An O atom (bonded to 1 In, 2 Ga and 1 Zn; 2.40 Å from the defect) at an O vacancy (charge 0; the missing O was bonded to 2 Ga and 1 Zn; nearest metals Ga at 1.4 Å, Ga at 1.5 Å, Zn at 2.1 Å, Ga at 2.8 Å and Ga at 3.7 Å) in In-Ga-Zn oxide (amorphous, 2:1:1 metal atomic ratio) was studied in r2SCAN (remark: such values missed their lab check; a learned potential made the glass), where its ¹⁷O quadrupole coupling constant (C_Q) equals 4.23 MHz and its EFG asymmetry parameter η equals 0.47.